the joint attack of HF and H3O⁺ on Si(OH)3-OGa(OH)2(H2O) (a cluster representing gallium silicate) that breaks the Si–O bond in water (3 extra explicit H2O, [preassociated etchant] = 1 M, associative mechanism) was studied in PBE0-D3(BJ)/SMD//B3LYP-D4 (remark: this method missed its lab check; includes the metal's uptake of water; the metal may hold too few waters; forms with a further bridge, which can be much lower, were left out), where its Gibbs energy change ΔG for forming the prereaction complex from the separated reactants at 25 °C equals -39.0 kJ/mol, its ΔG‡(TS1) vs. separated reactants (Si–F formation, 25 °C) equals 10.1 kJ/mol, its ΔG of the first intermediate (adduct) vs. separated reactants at 25 °C equals -0.9 kJ/mol, its TS2 free energy vs. free reactants (2 H transfers, 25 °C) equals 11.9 kJ/mol, its relative free energy at 25 °C of the adduct formed as the second intermediate, with the sum of the isolated reactants set to zero equals -2.1 kJ/mol and its G_rel of the 3rd TS (H transfer, T = 25 °C, zero at separated reactants) equals 11.1 kJ/mol.

Within r2SCAN with HSE06 band edges, W_{Al} in ordered Ga0.75Al0.25P (space group P-43m, No. 215) (ordered alloy, chemical potentials referenced to the elemental phases) (remark: not checked against measurements) is found to have a formation energy with the Fermi level at midgap of 3.50 eV and a most stable charge state with the Fermi level at midgap of 1 e.

SiH3SiH2 on PF3-covered, Si-terminated Mo3Si(110) (PF3 coverage 3.7 nm⁻²) (periodic surface cell of 1.35 square nanometres) was studied in rev-vdW-DF2 (remark: the layer rearranges into a higher form than its reference, and a lower one may exist), where its adsorbate net charge from Bader charge analysis equals -0.26 e, its ΔΦ_ads equals -0.26 eV and its wavenumber of the stiffest harmonic adsorbate mode equals 2155 cm⁻¹.

Within optB88-vdW on rev-vdW-DF2 geometries, an ordered monolayer of the thiol C8H18S (R-SH → RS* + ½ H2, R = octyl) on pristine (0001) facet of Re (1-molecule cell, 3.81 molecules/nm²) (remark: not checked against measurements) is found to have a SAM formation energy per molecule vs the unfunctionalized surface and gas-phase precursor (negative if exothermic) of -2.89 eV.

a Si vacancy near the interface of amorphous SiO2 on amorphous InGaZnO4 (1.8 Å into the amorphous SiO2 from interface 1) was studied in HSE06 hybrid DFT (remark: one site in one model; shallow levels aren't counted; includes a wider rearrangement of the stack), where its equilibrium trap charge state with E_F at E_v of a-InGaZnO4 equals 2 e and its equilibrium charge state at E_F = E_C in a-InGaZnO4 equals -4 e.

the third TS of the aqueous Al(OH)2(H2O)-SbH2 + HCl reaction (Al-Sb bond-breaking pathway, cluster model of AlSb) (3 further explicit waters, etchant at 1 mol/L, its parts already together, a path on which the metal first binds the new group; at this point: H transfer) was studied in ωB97M-V/SMD//B3LYP-D4, where its intrinsic atomic orbital (IAO) charge of the departing antimony equals -0.14 e.

Within r2SCAN on HSE06 geometries, Fe on Ga's site next to interstitial Be in wurtzite GaN (space group P63mc) (charge +2, spin 5/2, about Cs symmetry, nucleus: N with 1 Fe at 1.95 Å and 3 Ga at 1.95 to 1.96 Å, 1.95 Å from the atom with the most spin, mean of 2 alike) (remark: in a test radical the isotropic part was over 25% off the all-electron value) is found to have an a_iso(¹⁴N) of 6.17 MHz and a ¹⁴N dipolar HFCC A_dip (A∥ = A_iso + 2A_dip) of 1.08 MHz.

Within DD-PBE0 on HSE06 geometries, a Mg_{Hf}-Ta_{Hf} pair in HfO2 (space group Pca2_1, No. 29) (charge -2, spin 1/2, about C1 symmetry, nucleus: Hf with 7 O at 1.98 to 2.27 Å, 3.88 Å from the atom with the most spin) (remark: hardly checked against measurements for such a metal; the electron may be partly the host's own; the isotropic part lacks core polarization) is found to have an isotropic hyperfine coupling constant of ¹⁷⁷Hf of 6.25 MHz and a ¹⁷⁷Hf dipolar HFC A_dip (A∥ = A_iso + 2A_dip) of 0.50 MHz.